We ran DFT (r2SCAN) on CdHfO3 (cadmium hafnate) (space group R3c) and found that its binding energy of a hydrogen-like donor is 11.56 meV, its orbital radius of a hydrogen-like donor is 26.1 Å and its static permittivity that screens a point charge is 23.8.